Computed values

Crystal & System & Functional & Remark & V(r = 0.2 Å) [eV] & V(r = 0.25 Å) [eV] & V(r = 0.3 Å) [eV] & V(r = 0.35 Å) [eV] & V(r = 0.4 Å) [eV] & V(r = 0.45 Å) [eV] \\
\hline
isolated neutral Al–Ni atom pair & lowest electronic state found, relative to the separate atoms & scalar-relativistic MP2 & not checked against measurements & 6966.3 & 4444.1 & 2902.9 & 1957.6 & 1366.9 & 980.3 \\